DFT results

MgTi (P4/nmm), Sn substituting for Mg, 1 in 18 by r2SCAN -> near-Fermi-level density of states (DOS, window half-width ≈ 0.4 eV) 0.660 states/eV per atom